First-principles data

CdTi4P4S [I4/mmm], at 16 GPa
functional: PW91
mean density of states in a window of roughly ±0.2 eV centred on EF: 0.580 states/eV per atom

Ag2CuSn [Pmn2_1, No. 31]
functional: DFT-r2SCAN
lattice parameter a: 4.642 Å
unit-cell edge length b: 5.007 Å
c-axis length: 5.949 Å
mass density: 9.559 g/cm3
⟨dNN⟩: 2.827 Å
minimum first-shell distance around Ag: 2.818 Å

Hf6TaSi7 [C2/m, No. 12]
functional: PET-OMat-S (machine-learned potential)
Voigt–Reuss–Hill shear modulus: 39.90 GPa
modulus of elasticity (Hill average): 107.7 GPa

ScBi2AlO6 [R-3, No. 148]
functional: DFT-PBEsol
remark: doubtful
me*: 0.52 mₑ

CoNiAl2 [Pmn2_1, No. 31]
functional: MACE-MPA-0 (machine-learned potential)
V/N: 12.0 Å³ per atom

Cs6PAs [P-6m2]
functional: PET-OMat-S (machine-learned potential)
V/N: 49.9 Å³ per atom

CdBe5S3Te3 [P3m1]
functional: DFT (LDA)
remark: doubtful: the gap is so narrow that the bands may be crossed or inverted
theoretical band-gap energy: 0.05 eV

SrH4O3 [Pmc21]
functional: PBE+D3(BJ)
me*: 0.48 mₑ

TlTaS3 [Pnma, No. 62]
functional: MACE-MPA-0 (machine-learned potential)
remark: doubtful: it relaxed to a cell whose proportions differ from the given one's by over 8%
formation energy: -0.81 eV/atom

In3Ga [Cmmm], at 1 GPa
functional: DFT (LDA)
mean density of states in a window of roughly ±0.2 eV centred on EF: 0.416 states/eV per atom

sodium indate [R-3m, No. 166], at a pressure of 10 GPa
functional: DFT-PBE
V/N: 11.8 Å³ per atom

AuCo4GaS8 [F-43m, No. 216]
functional: PET-OMat-S (machine-learned potential)
remark: without LO-TO splitting
top zone-centre optical mode: 417 cm⁻¹